BrNSi (space group Pca21) by r²SCAN+rVV10 => minimum optical phonon frequency at q = 0 60 cm-1
GaLiNbRh (space group F-43m) by r²SCAN+rVV10 => minimum optical phonon frequency at q = 0 193 cm-1, highest Γ-point phonon frequency including LO–TO splitting 444 cm-1
BrCl4InTl4 (space group R-3m) by r²SCAN+rVV10 => minimum optical phonon frequency at q = 0 27 cm-1, highest Γ-point phonon frequency including LO–TO splitting 167 cm-1, average frequency ω_avg of the polar lattice vibrations 34 cm-1
LaO(IO3) (space group Pca21) by r²SCAN+D4 => minimum optical phonon frequency at q = 0 59 cm-1, highest Γ-point phonon frequency including LO–TO splitting 813 cm-1, minimum eigenvalue of the static dielectric tensor 11.37
LiNSr (space group Pnma) by r²SCAN+rVV10 => minimum optical phonon frequency at q = 0 66 cm-1, highest Γ-point phonon frequency including LO–TO splitting 597 cm-1
Pb2Se3Sr (space group P-3m1) by r²SCAN+rVV10 => minimum optical phonon frequency at q = 0 44 cm-1, highest Γ-point phonon frequency including LO–TO splitting 192 cm-1
BiAsTe2S (space group P3m1) by r²SCAN+D4 => minimum optical phonon frequency at q = 0 46 cm-1, highest Γ-point phonon frequency including LO–TO splitting 243 cm-1, average frequency ω_avg of the polar lattice vibrations 62 cm-1
AgCs2NbTe4 (space group Fddd) by r²SCAN+rVV10 => minimum optical phonon frequency at q = 0 15 cm-1, highest Γ-point phonon frequency including LO–TO splitting 264 cm-1
AuInCl4 (space group C2/c) by r²SCAN+rVV10 => minimum optical phonon frequency at q = 0 13 cm-1, highest Γ-point phonon frequency including LO–TO splitting 328 cm-1
In4P2Rb (space group I4/mmm) by DFT (PBEsol) => minimum optical phonon frequency at q = 0 -6 cm-1, frequency of the highest optical mode at q = 0 neglecting LO–TO splitting 334 cm-1
AsF6Li (space group R-3) by r²SCAN+rVV10 => minimum optical phonon frequency at q = 0 126 cm-1, highest Γ-point phonon frequency including LO–TO splitting 759 cm-1
N2SrZr (space group P63/mmc) by r²SCAN+rVV10 => minimum optical phonon frequency at q = 0 74 cm-1, highest Γ-point phonon frequency including LO–TO splitting 610 cm-1, average frequency ω_avg of the polar lattice vibrations 136 cm-1
Br6LiRb2Rh (space group P-3m1) by r²SCAN+rVV10 => minimum optical phonon frequency at q = 0 32 cm-1, highest Γ-point phonon frequency including LO–TO splitting 339 cm-1
IrNaS2 (space group P63/mmc) by r²SCAN+rVV10 => minimum optical phonon frequency at q = 0 27 cm-1, highest Γ-point phonon frequency including LO–TO splitting 356 cm-1
α-Bi2Se3 by r²SCAN+D4 => minimum optical phonon frequency at q = 0 39 cm-1, highest Γ-point phonon frequency including LO–TO splitting 183 cm-1
BaLiP (space group P-6m2) by r²SCAN+rVV10 => minimum optical phonon frequency at q = 0 119 cm-1, highest Γ-point phonon frequency including LO–TO splitting 420 cm-1, average frequency ω_avg of the polar lattice vibrations 130 cm-1
B2O3 (space group C2) by r²SCAN+rVV10 => minimum optical phonon frequency at q = 0 75 cm-1, highest Γ-point phonon frequency including LO–TO splitting 1579 cm-1
BaF2 (space group P-3m1) by r²SCAN+rVV10 => minimum optical phonon frequency at q = 0 107 cm-1, highest Γ-point phonon frequency including LO–TO splitting 372 cm-1, minimum eigenvalue of the static dielectric tensor 8.53
Cu2CdSiSe4 (space group Pmn21) by r²SCAN+rVV10 => minimum optical phonon frequency at q = 0 39 cm-1, highest Γ-point phonon frequency including LO–TO splitting 429 cm-1
C6FeN6Pb2 (space group P-3) by r²SCAN+rVV10 => minimum optical phonon frequency at q = 0 67 cm-1, highest Γ-point phonon frequency including LO–TO splitting 2166 cm-1
AuRbS2 (space group P4/mbm) by r²SCAN+rVV10 => minimum optical phonon frequency at q = 0 32 cm-1, highest Γ-point phonon frequency including LO–TO splitting 360 cm-1
pekovite (B2O8Si2Sr) by r²SCAN+rVV10 => minimum optical phonon frequency at q = 0 85 cm-1, highest Γ-point phonon frequency including LO–TO splitting 1222 cm-1
BrClIRb (space group Pnma) by r²SCAN+rVV10 => minimum optical phonon frequency at q = 0 40 cm-1, highest Γ-point phonon frequency including LO–TO splitting 243 cm-1
Ge2OsRuSi (space group Pbcn) by r²SCAN+rVV10 => minimum optical phonon frequency at q = 0 75 cm-1, highest Γ-point phonon frequency including LO–TO splitting 471 cm-1, average frequency ω_avg of the polar lattice vibrations 101 cm-1
NaZnP (space group P213) by r²SCAN+rVV10 => minimum optical phonon frequency at q = 0 78 cm-1, highest Γ-point phonon frequency including LO–TO splitting 353 cm-1, average frequency ω_avg of the polar lattice vibrations 176 cm-1
Ag2Te3 (space group P21212) by r²SCAN+rVV10 => minimum optical phonon frequency at q = 0 26 cm-1, highest Γ-point phonon frequency including LO–TO splitting 163 cm-1
MgGa2Te4 (space group I-42m) by r²SCAN+rVV10 => minimum optical phonon frequency at q = 0 58 cm-1, highest Γ-point phonon frequency including LO–TO splitting 273 cm-1
elpasolite F6K2NaSc by r²SCAN+rVV10 => minimum optical phonon frequency at q = 0 -68 cm-1, highest Γ-point phonon frequency including LO–TO splitting 595 cm-1
Be2F6KLi (space group I-42d) by r²SCAN+rVV10 => minimum optical phonon frequency at q = 0 42 cm-1, highest Γ-point phonon frequency including LO–TO splitting 1027 cm-1
AgCuLu2Te4 (space group P2/m) by r²SCAN+rVV10 => minimum optical phonon frequency at q = 0 22 cm-1, maximum phonon frequency ω_max 171 cm-1
Cs6HgSe4 (space group P63mc) by r²SCAN+rVV10 => minimum optical phonon frequency at q = 0 30 cm-1, highest Γ-point phonon frequency including LO–TO splitting 149 cm-1, average frequency ω_avg of the polar lattice vibrations 85 cm-1
CsYCdSe3 (space group Cmcm) by r²SCAN+rVV10 => minimum optical phonon frequency at q = 0 40 cm-1, highest Γ-point phonon frequency including LO–TO splitting 226 cm-1